First-principles data

formula & case & method & remark & ΔE of reaction with adsorbates at infinite separation [eV] \\
\hline
H abstraction from HCOOH* forming HCOO* and H* on Ir(211) functionalized with 1.6 acac per nm² & 1.82 nm² cell, acac: acetylacetonate & r2SCAN+rVV10//rev-vdW-DF2 & not checked against measurements; the layer rearranges into a lower form than its reference; the layer has a lower arrangement that the search missed; the search may have missed a lower arrangement of the layer & -1.42 \\